Calculated properties

Q: What does transition-state theory on rev-vdW-DF2//r2SCAN+rVV10 give for the reaction O-H* + GaMe3 → O-GaMe2* + CH4 (first ligand exchange) on monoclinic HfO2(-111) bearing 2.3 terminal OH and 2.3 bridging OH per nm² (hydroxylated) (computational cell spanning 1.31 nm^2) (remark: r2SCAN+rVV10 missed its lab check on barriers; other bonds change too)?
A: The common logarithm of the rate coefficient in s⁻¹ for reaction from the adsorbed state at T = 400 °C is 9.8.

Q: What does r2SCAN+rVV10 give for isolated Sr atom on defective free-standing ML 1T-TiS2 (one V_S, upper S sublayer) (at the transition state for crossing the sheet)?
A: The ΔE_def(sheet) is 4.76 eV.

Task: estimate the RPBE//rev-vdW-DF2 result for CuI on the (101) face of Al/Cu-terminated θ-CuAl2 (remark: the same calculation in rev-vdW-DF2 missed its lab check on binding energies).
Answer: harmonic-oscillator adsorption free energy at 10 Pa, 200 °C -1.34 eV, harmonic-oscillator adsorption free energy at 10 Pa, 300 °C -1.10 eV and harmonic-oscillator adsorption free energy at 10 Pa, 400 °C -0.86 eV

Task: estimate the HSE06 result for Rh on Mg's site in MgO in Fm-3m (in its lowest form at each charge) (remark: the supercell may bias an open shell's anisotropy; not checked against measurements).
Answer: thermodynamic transition level ε(+1/0) relative to the valence band maximum at a hydrostatic volumetric strain of -1.5% 3.779 eV, thermodynamic transition level ε(+1/0) relative to the valence band maximum at a hydrostatic volumetric strain of +1.5% 3.686 eV, defect level (+1/0) above Ev with -2% biaxial strain in the (001) plane, in the energetically preferred orientation 3.602 eV, defect level (+1/0) above Ev with +2% biaxial strain in the (001) plane, in the energetically preferred orientation 3.536 eV, Fermi level above EV at which the stable charge state changes between +1 and 0, for the lowest-energy defect orientation at -1% strain under uniaxial stress along [110] 3.680 eV and Fermi level above EV at which the stable charge state changes between +1 and 0, for the lowest-energy defect orientation at +1% strain under uniaxial stress along [110] 3.646 eV

Q: What does HSE06 give for the Sr(Hf)-V(O) associate in HZO in Pc, #7 (polar orthorhombic phase, Hf and Zr in alternate (001) planes, charge +1, spin 1/2, on the O site with 2 Hf and 1 Zr at a mean 2.11 Å, about C1 symmetry, nucleus: Zr with 7 O at 2.06 to 2.29 Å, 2.09 Å from the atom with the most spin) (remark: this charge is never the stable one; the isotropic part is numerically unsure by about 3 MHz; the isotropic part lacks core polarization)?
A: The smallest-magnitude principal value of the ⁹¹Zr hyperfine tensor is 12.2 MHz, the ⁹¹Zr hyperfine interaction tensor eigenvalue of second-largest magnitude is 12.8 MHz and the largest-magnitude principal value of the ⁹¹Zr hyperfine tensor is 14.1 MHz.

Task: estimate the r²SCAN result for Cl bound to the Si vacancy in tantalum disilicide in P6222, #180 (Cl with 5 Ta and 7 Si neighbors, incl. vacancy formation, μ_Cl from HCl with H2 released, μ_Si from pure Si) (remark: not checked against measurements).
Answer: solution energy without ZPE correction 3.85 eV and zero-point-corrected energy of solution ΔE_sol 3.84 eV

Q: What does r²SCAN give for an O atom (bonded to 4 Zn; to 3 Zn without the defect; 3.94 Å from the defect) at an O vacancy with one H 4.2 Å away (charge -1; as H on metal; the missing O was bonded to 2 In and 2 Zn; the metals nearest to the vacant site are In at 1.6 Å, Zn at 2.0 Å, Zn at 2.5 Å, In at 3.1 Å and Zn at 3.3 Å) in amorphous In-Zn oxide (In:Zn = 1:2) (remark: such values missed their lab check; a learned potential made the glass; it may ionize in a larger cell; metals trap two of the electrons, and in HSE06 such forms are almost never as stable as charge +1)?
A: The oxygen-17 quadrupolar coupling C_Q is 3.51 MHz and the quadrupolar asymmetry is 0.38.

Task: estimate the BEEF-vdW + harmonic transition-state theory on rescaled rev-vdW-DF2 geometries and vibrations result for outward hydrogen transport at the (111)-oriented molybdenum surface (H coverage 1.9 atoms/nm², from the most stable site at 2.15–4.3 Å depth to the most stable subsurface site up to 2.15 Å deep, tunneling neglected) (remark: the same calculation in rev-vdW-DF2 missed its lab check).
Answer: base-10 logarithm of the rate constant in s⁻¹ at 200 °C 10.8, base-10 logarithm of the rate constant in s⁻¹ at 300 °C 11.2 and base-10 logarithm of the rate constant in s⁻¹ at 400 °C 11.5

Task: estimate the PBEsol result for interstitial N at the coincidence interface of B20 CoSi(001) with O-terminated α-quartz SiO2(0001) (one solute atom per 1.54 nm², matched at 8:7 surface cells, rotated by 0°, SiO2 strained by 2.9% and 1.8%) (remark: the same calculation in r2SCAN missed its lab check; an idealized interface, with no sites tried inside the SiO2; the partner has distorted; the host has moments that may be an artifact; the interface was relaxed in a higher electronic state; the fracture surfaces are metastable; the conductor would break within itself first; the bare oxygen-rich face may have a lower form).
Answer: free-surface minus interface segregation energy per solute atom (Rice-Wang, negative = embrittling), with the solute on the CoSi fracture surface -0.30 eV

Task: estimate the r²SCAN result for interstitial oxygen close to the interface of SiO2 with the (1-100) face of 4H-SiC (0.0 Å into the 4H-SiC from interface 2, bonded to 1 C + 1 Si at charge +1, bonded to 2 Si at charge -2, Fermi level at the VBM of 4H-SiC, against O2 molecules) (remark: one site in one model; the defect moves or rebonds away from this site; not checked against measurements).
Answer: formation energy of the -2 charge state 3.67 eV

Task: estimate the LAK on r2SCAN geometries result for an In atom (neighbours O at 2.08, 2.09, 2.12, 2.20 and 2.33 Å; nearest metal Zn at 2.94 Å; 7.58 Å from the defect) at an O vacancy holding one H (charge 0; as H on metal; the missing O was bonded to 2 In and 2 Zn; nearest metals Zn at 1.7 Å, Zn at 1.8 Å, Ga at 2.7 Å, In at 2.7 Å and Ga at 3.3 Å) in amorphous InGaZnO4 (cooled at 270 K/ps) (remark: not checked against measurements; a learned potential made the glass; it may ionize in a larger cell; the isotropic part lacks core polarization; this form is never the stable one in HSE06).
Answer: a_iso(¹¹⁵In) 77.5 MHz, smallest-magnitude principal value of the ¹¹⁵In hyperfine tensor 76.4 MHz, principal value of A(¹¹⁵In) with the second-largest magnitude 76.6 MHz and largest-magnitude eigenvalue of the In-115 hyperfine matrix 79.5 MHz

Task: estimate the r2SCAN+rVV10 on rev-vdW-DF2 geometries result for an ordered monolayer of the alkyne C14H26 (R-C≡CH → RCC* + ½ H2, R = dodecyl) on clean NiAl(110) (4.33 × 10¹⁴ molecules/cm², 1 per cell) (remark: not checked against measurements).
Answer: reaction energy per molecule relative to the uncoated surface and gas-phase molecules (negative = favorable) -2.44 eV and WF of the uncoated surface 4.90 eV

Q: What does r2SCAN+rVV10 give for Si-doped m-Hf0.75Zr0.25O2 (P21/c), 6.25 cat% Si (relaxed lattice parameters and positions (zero stress), one Hf23Zr7Si2O64 SQS, no configurational averaging)?
A: The cell angle beta is 99.5 degrees and the cell volume normalised by the number of cation sites is 34.32 Å^3.

Task: estimate the transition-state theory on RPBE with r2SCAN+rVV10's prefactor result for a single Sn adatom at a type-A step edge (square microfacet) of Re(0001) (remark: the same calculation in r2SCAN+rVV10 missed its lab check on barriers; only a scale, as the barrier is under 3 kT).
Answer: terrace hopping rate per path at 25 °C 3.2e+11 s⁻¹, terrace hopping rate per path at 100 °C 4.1e+11 s⁻¹, terrace hopping rate per path at 250 °C 5.4e+11 s⁻¹ and terrace hopping rate per path at 400 °C 6.3e+11 s⁻¹

Task: estimate the result of a mean-field microkinetic model on optB88-vdW//rev-vdW-DF2 (worse than guessing on published processes) for thermal AB-cycle ALD of NiSi2 (A = Ni(CH2CHCH2)2, B = SiH3Cl) on Si-terminated NiSi2(111) (doses: 10 Pa for 2 s then 100 Pa for 10 s, with 5 s purges) (remark: this model missed its lab check; growth from the precursor alone may be false; the model has no sink for the precursor's carbon, so any that stays limits growth; saturation is unsure, as dense layers rebuild the surface; no growth of NiSi2; that may be false, as this functional puts deposition too far uphill; not yet steady).
Answer: net Ni atom uptake per ALD cycle at 100 °C 0.061 atoms/nm² and net Si atom uptake per ALD cycle at 100 °C 0.021 atoms/nm²

Task: estimate the r²SCAN result for an O atom (bonded to 4 In; 3.76 Å from the defect) at interstitial H (charge -1; as a hydroxyl; nearest metals In at 2.6 Å, In at 2.7 Å, In at 2.7 Å, In at 2.8 Å and In at 2.9 Å) in amorphous In2O3 (a-In2O3) (remark: not checked against measurements; a learned potential made the glass; it may ionize in a larger cell; metals trap two of the electrons, and in HSE06 such forms are almost never as stable as charge +1; includes a lasting rearrangement of the glass; without the cell's charged background, about 0.2 eV higher per unit of positive charge; with the core hole its sign may differ).
Answer: initial-state O 1s core-level binding energy shift relative to the O average in the defect-free film -0.24 eV and change in the atom's initial-state O 1s binding energy on introducing the defect -0.08 eV